{"formula": "amorphous InGaZnO4 with 6.9 OH groups/nm²", "case": "surface Ga atom (bonded to 3 O, and to N of the adsorbate; 1.0 Å below the adsorbate-free surface's top heavy atom) beside the adsorbed product of the step O-Ta(NMe2)4* + H2O → O-Ta(NMe2)3(OH)* + HNMe2 (earlier: Ta(NMe2)5 binds at O-H and loses NMe2 as HNMe2), at a coverage of 0.86/nm²", "xc": "r2SCAN ΔSCF on r2SCAN+rVV10 geometries", "remark": "its lab check passed, but had no case like this; one small patch, and a learned potential made the glass; the surface is metastable, as it has a lower form; its calibration, in a metal, may not carry over; the product may have lower forms", "Ga 2p3/2 binding energy (referenced to the vacuum level of the adsorbate-free surface, calibrated to one measured line) [eV]": 1121.93}
{"formula": "bare β-Ga2O3(010)", "case": "surface Ga atom (bonded to 4 O; 0.3 Å below the adsorbate-free surface's top heavy atom) beside intact adsorbed hexafluoroacetylacetone (enol), coverage 0.73 per nm²", "xc": "PBEsol ΔSCF on r2SCAN+rVV10 geometries", "remark": "its lab check passed, but had no case like this; the surface is metastable, as it has a lower form; its calibration, in a metal, may not carry over; at best metastable, as a reacted form is lower; a bond of the surface opens", "Ga 2p3/2 binding energy (referenced to the vacuum level of the adsorbate-free surface, calibrated to one measured line) [eV]": 1123.34}
{"formula": "bare (10-10) face of GaN", "case": "surface Ga atom (bonded to 3 N, and to O of the adsorbate; level with the adsorbate-free surface's top heavy atom; one of 2 alike) beside reacted RuO4 (split into O3Ru (on Ga and N) and O (on Ga)), at a coverage of 1.01/nm²", "xc": "r2SCAN ΔSCF on r2SCAN+rVV10 geometries", "remark": "its lab check passed, but had no case like this; its calibration, in a metal, may not carry over; other products may be lower", "Ga 2p3/2 binding energy (referenced to the vacuum level of the adsorbate-free surface, calibrated to one measured line) [eV]": 1121.77}
{"formula": "bare (110) face of In0.5Ga0.5As", "case": "surface Ga atom (bonded to 3 As, and to O of the adsorbate; 0.4 Å below the adsorbate-free surface's top heavy atom) beside reacted H2O2 (split into OH (on As) and OH (on Ga)), at a coverage of 0.69/nm²", "xc": "PBEsol ΔSCF on r2SCAN+rVV10 geometries", "remark": "its lab check passed, but had no case like this; the alloy is an ordered stand-in; its calibration, in a metal, may not carry over; other products may be lower", "Ga 2p3/2 binding energy (referenced to the vacuum level of the adsorbate-free surface, calibrated to one measured line) [eV]": 1121.20}